Calculated properties

rhombohedral BiSbSeTe<sub>2</sub> (R3m)
functional: PBE+D3(BJ)
compression modulus: 39 GPa

monoclinic SnSiGe<sub>2</sub> (Cm)
functional: PET-OMAD-S (machine-learned potential)
compression modulus: 61 GPa